{"formula": "Ti4ZnN2", "sg": "Cmcm", "xc": "r²SCAN", "modulus of elasticity in shear [GPa]": 124, "Young's modulus of elasticity [GPa]": 306}
{"formula": "Na2NiIn2O5", "sg": "R3m", "xc": "r2SCAN+U", "highest magnetic moment on any atom [μB]": 1.66, "μ_0M_s [T]": 0.00, "FM stabilisation energy against the most favourable competing order [meV per magnetic atom]": -3}
{"formula": "LaAg3Sb2", "sg": "Cmcm", "xc": "a learned potential, on a structure that the potential relaxed and DFT didn't", "mean atomic volume of the structure optimised with a machine-learned potential and not with DFT [Å^3/atom]": 22.87, "ΔEf with both energy and relaxation from an ML potential instead of DFT [eV atom⁻¹]": -0.419, "ML-potential decomposition energy (negative if stable, structure relaxed by the potential and not by DFT) [meV/atom]": 150}
{"formula": "Cu3NiO6", "sg": "C2/m", "xc": "r2SCAN+U", "highest magnetic moment on any atom [μB]": 0.94, "μ_0M_s [T]": 0.00}
{"formula": "LiGd2HI4", "sg": "Pmma", "xc": "r²SCAN", "ΔHf [eV atom⁻¹]": -1.3}
{"formula": "TmB18C3", "sg": "Imm2", "case": "(051) surface", "xc": "r²SCAN", "remark": "may be polar", "specific surface energy [J/m2]": 2.9}
{"formula": "TaSi", "sg": "P2_13", "xc": "r²SCAN", "ΔHf [eV atom⁻¹]": -0.5}
{"formula": "NaCl-type iron mononitride", "xc": "r²SCAN", "density [g/cc]": 6.16, "atomisation energy per atom [eV atom⁻¹]": 4.65, "DOS at EF [per eV per atom]": 0.11}
{"formula": "C14H6N6Se", "sg": "P-1", "xc": "rev-vdW-DF2", "volume [Å^3/atom]": 11}
{"formula": "Mg5CoFe12O24", "sg": "Imm2", "xc": "r2SCAN+U", "bulk modulus B0 [GPa]": 175}
{"formula": "Al3CO2", "sg": "P1", "xc": "r2SCAN+rVV10", "net magnetic moment μ [μB/atom]": 0.0}
{"formula": "CoRh3O6", "sg": "R3m", "xc": "r2SCAN+U", "ΔHf [eV atom⁻¹]": -1.1}
{"formula": "YMgTiN3", "sg": "Pnma", "xc": "r²SCAN", "net magnetic moment μ [μB/atom]": 0.0}
{"formula": "ScNiIr5SnB", "sg": "Imm2", "xc": "r²SCAN", "highest magnetic moment on any atom [μB]": 0.68, "μ_0M_s [T]": 0.10, "magnitude of the spin polarisation P at the Fermi energy [%]": 1, "FM stabilisation energy against the most favourable competing order [meV per magnetic atom]": 44.5}
{"formula": "Mo2CoAs3", "sg": "Pnma", "xc": "r2SCAN+rVV10", "density [g/cc]": 8.59, "energy relative to competing phases [meV/atom]": 58, "atomisation energy per atom [eV atom⁻¹]": 4.61, "DOS at EF [per eV per atom]": 0.44}
{"formula": "Bi4O5S", "sg": "P4/mmm", "xc": "r2SCAN+rVV10", "theoretical Eg^dir [eV]": 0.97}
{"formula": "LaNb3Ga2B4", "sg": "P2/c", "xc": "r²SCAN", "energy relative to competing phases [meV/atom]": 43}
{"formula": "SrAl3Ge2", "sg": "C2/m", "xc": "the learned potential PET-MAD, at its own relaxed structure and not DFT's", "volume V after geometry optimisation with a machine-learned force field [Å^3/atom]": 21.96, "E_f (MLIP energies, MLIP-relaxed geometries) [eV atom⁻¹]": -0.370, "energy relative to competing phases from a machine-learning potential at its own optimized geometries [meV/atom]": 49}
{"formula": "CoAlCr2N4", "sg": "R-3m", "xc": "HSE06", "theoretical Eg^dir [eV]": 2.29}
{"formula": "Ba3Ti4O9", "sg": "C2", "xc": "r2SCAN+U", "highest magnetic moment on any atom [μB]": 0.65, "μ_0M_s [T]": 0.00, "FM stabilisation energy against the most favourable competing order [meV per magnetic atom]": -2}
{"formula": "Mn2Cu", "sg": "Immm", "case": "(015) surface", "xc": "r²SCAN", "WF [eV]": 4.4}
{"formula": "manganese ferrite", "sg": "Imma", "case": "(121) surface plane", "xc": "r2SCAN+U", "remark": "may be polar", "specific surface energy [J/m2]": 1.2}
{"formula": "Mn2SnSb", "sg": "Pnma", "xc": "r2SCAN with spin-orbit coupling in second variation", "r2SCAN orbital moment on the atom with the largest magnetic moment [μB]": 0.016}
{"formula": "Ag3ScZrTe5", "sg": "P-1", "xc": "r2SCAN+rVV10", "theoretical band gap [eV]": 0.0}